First-principles data

* a-InGaO (In:Ga = 1:2), Ga atom (bonded to 5 O; 3.60 Å from the defect) at an O vacancy (charge +2; the missing O was bonded to 2 In and 1 Ga; nearest metals In at 1.6 Å, Ga at 2.6 Å, In at 2.6 Å, Ga at 3.1 Å and Ga at 3.6 Å): LAK on r2SCAN geometries (remark: such values missed their lab check; a learned potential made the glass; includes a lasting rearrangement of the glass) ⁷¹Ga quadrupole coupling constant (C_Q) -11.6 MHz
* amorphous In-Ga oxide (In:Ga = 1:5), Ga atom (bonded to 4 O; to 5 O without the defect; 2.77 Å from the defect) at interstitial H (charge -1; as H on metal; nearest metals In at 1.8 Å, In at 2.0 Å, Ga at 2.8 Å, Ga at 2.8 Å and In at 3.2 Å): r2SCAN meta-GGA (remark: such values missed their lab check; a learned potential made the glass; usually not the lowest form at this charge; includes a lasting rearrangement of the glass) ⁷¹Ga quadrupole coupling constant (C_Q) -20.6 MHz, EFG asymmetry parameter η 0.06